Calculations on a Si dangling bond (backed by two Si and one Ge, a model of the Pb1 centre) near the interface of SiO2 on fully strained Si0.75Ge0.25(001) (a∥ = a_Si) (1.0 Å into the Si0.75Ge0.25 from interface 1, total charge 0, reaction: Si-H + NH3 → Si-NH2 + H2) with HSE06 (remark: one path at one site in one model; the bonds that change differ from those named; an end point may not be fully relaxed; the path dips below its start; not checked against measurements) yield an energy of the initial state relative to the neutral passivated site alone and NH3 in the gas of 0.05 eV.
Calculations on a near-interface Si dangling bond backed by three N, Si3N4 on the polar faces of Al0.25Ga0.75N (1.0 Å into the amorphous Si3N4 from interface 2, the N face, (000-1), of Al0.25Ga0.75N against Si3N4, total charge 0, reaction: Si-H + NH3 → Si-NH2 + H2) with HISS (remark: one path at one site in one model; not checked against measurements) yield an energy of the initial state relative to the neutral passivated site alone and NH3 in the gas of 0.38 eV, an energy of the transition state relative to the neutral passivated site alone and NH3 in the gas of 2.63 eV and an energy of the final state relative to the neutral passivated site alone and NH3 in the gas of 1.27 eV.
With RPBE, we obtain for an As dangling bond (backed by one As, one Ga and one In) near the interface of Al2O3 on As-terminated In0.5Ga0.5As(001) (1.3 Å into the In0.5Ga0.5As from interface 1, the upper As-terminated (001) face of In0.5Ga0.5As against Al2O3, total charge 0, reaction: As-H + NH3 → As-NH2 + H2) (remark: one path at one site in one model; may include a change elsewhere in the stack; not checked against measurements) an energy of the initial state relative to the neutral passivated site alone and NH3 in the gas of 0.14 eV, an energy of the transition state relative to the neutral passivated site alone and NH3 in the gas of 1.92 eV and an energy of the final state relative to the neutral passivated site alone and NH3 in the gas of 1.03 eV.